{"compound": "CaCu5-type SrCu₅", "method": "r²SCAN", "mean Bader basin volume (Sr) [Å³]": 17.5, "mean Bader basin volume (Cu) [Å³]": 15.3}
{"compound": "cubic Ti₆PtGa", "space_group": "Pm3̄", "method": "r²SCAN", "mean Bader basin volume (Ti) [Å³]": 12.8, "mean Bader basin volume (Pt) [Å³]": 27.9, "mean Bader basin volume (Ga) [Å³]": 23.0}
{"compound": "monoclinic C₁₆H₁₇NO₄SZn", "space_group": "P2₁", "method": "r2SCAN+rVV10", "mean Bader basin volume (N) [Å³]": 12.1, "mean Bader basin volume (H) [Å³]": 6.3, "mean Bader basin volume (Zn) [Å³]": 10.2, "mean Bader basin volume (C) [Å³]": 10.1, "mean Bader basin volume (O) [Å³]": 15.4, "mean Bader basin volume (S) [Å³]": 15.9}
{"compound": "tetragonal Pd₂Zn", "space_group": "I4/mmm", "method": "r²SCAN", "mean Bader basin volume (Pd) [Å³]": 16.0, "mean Bader basin volume (Zn) [Å³]": 10.7}